La6Rh3Pd in R3 by r2SCAN → bulk elastic modulus 55 GPa
AgScSe2 in P212121 by strained cells' stresses (r2SCAN) → longitudinal modulus used as AMSET input 97 GPa
Hf3Ti2Al3 in R-3m, (10-17) surface by r2SCAN → γ_surf 2.1 J/m²
Sr2SbCl in I41/amd by a fit to the RPA's screening (on r2SCAN's bands) → range-separation parameter of the model dielectric function 1.13 Å⁻¹
β-PtO2 by HSE06 → phonon thermal conductivity along a at 300 K from the BTE with HSE06 force constants 62.41 W/m-K, bb component of the lattice thermal conductivity tensor at 300 K (BTE with HSE06 force constants) 62.89 W/m-K, lattice part of the thermal conductivity parallel to c at 300 K (Boltzmann transport theory, HSE06 hybrid DFT) 116.75 W/m-K, phonon mean free path at 50% cumulative lattice thermal conductivity at 300 K (BTE, HSE06) 104.3 nm, average isotopically pure lattice thermal conductivity at 300 K (BTE, HSE06) 82.38 W/m-K, τ_4ph⁻¹/τ_tot⁻¹ for heat-carrying phonons at T = 300 K (HSE06, Boltzmann equation) 5.6 %
Ti5Si4 in P41212 by r2SCAN, from the optical spectrum → plasma frequency ω_p of the free electrons 2.11 eV
Bi2O2Se in I4/mmm, (101) surface by r2SCAN+rVV10 → IP 4.7 eV; vs expt.: Bi2O2Se (I4/mmm): ionisation energy 5.1 eV (n-type, valence band level)
Sc3ZrN3 in I-43m by Meep, on r2SCAN → extinction ratio of the wire grid at 248 nm 23.0 dB, pass-axis transmittance of the wire grid at 248 nm 48 %